Crystal, Symmetry, System, Method, Remark, "Normal Hall coefficient at 295 K (low field, negative for n-type conduction) [×10⁻¹⁰ m³/C]"
Li3 Pb1, "Fm3̄m, no. 225", structure optimized with r2SCAN, r2SCAN with spin–orbit coupling + Boltzmann transport with a constant relaxation time, the same calculation in r2SCAN missed its lab check on Hall coefficients for a constant mean free path, 1.38